Formula	Space group	Functional	Result
Y2Ni4AuGe3	P-4m2	r2SCAN meta-GGA	unscreened plasma frequency 4.49 eV; v$_{F}$,rms 4.36 ×10⁵ m/s; product of electrical resistivity ρ and carrier mean free path λ 11.1 ×10⁻¹⁶ Ω m²; ħω_p,min 3.70 eV; plasma frequency along the direction where it is highest 4.84 eV; electrical resistivity times electron mean free path (ρ·λ) for transport along the best axis 9.34 ×10⁻¹⁶ Ω m²
Ba$_{4}$IrIn	C2/c, monoclinic	r2SCAN meta-GGA	volume per atom 39.7 Å³/atom
V$_{2}$O$_{3}$F$_{3}$	P1, triclinic	HSE06 hybrid DFT	calculated smallest valence-to-conduction band separation at the same k-point 2.64 eV
HfV$_{2}$Mn$_{3}$	P4/mmm, tetragonal	r2SCAN meta-GGA	volume per atom 15.0 Å³/atom
Mg$_{2}$PtGa$_{6}$	C2/m, monoclinic	r2SCAN meta-GGA	interband contribution to ε$_{2}$ at 0.5 eV 87; interband contribution to ε$_{2}$ at 0.75 eV 65; interband contribution to ε$_{2}$ at 1 eV 43; interband contribution to ε$_{2}$ at 1.25 eV 46; interband contribution to ε$_{2}$ at 1.5 eV 45; interband contribution to ε$_{2}$ at 2 eV 31
Ba$_{2}$Cu$_{2}$TeSF$_{2}$	P4mm, tetragonal	r2SCAN+SOC	spin splitting ΔE$_{VB}$ 0.00 meV; linear-in-k valence-band spin-splitting parameter 0.07 eV Å; spin splitting Δ$_{CB}$ 0.00 meV
Fe$_{6}$CoPt$_{12}$	R-3, rhombohedral	r2SCAN meta-GGA	average Bader volume of Fe 9.9 Å³; average Bader volume of Co 10.2 Å³; average Bader volume of Pt 16.9 Å³
Sr$_{2}$ZnSn$_{3}$	P6$_{3}$/mmc, hexagonal	r2SCAN meta-GGA	σ$_{abs}$/V for a small spherical nanoparticle in water at λ = 400–700 nm 11 μm²/μm³; σ$_{abs}$/V for a small spherical nanoparticle in water at λ = 700–1350 nm 1.9 μm²/μm³